Compound  Symmetry  Case  Method  Remark  E_sol(dopant) at the solubility limit [eV]
Nb18Ga11Sn  C2  dilute Sn solute  r²SCAN  with the Sn on Nb  0.60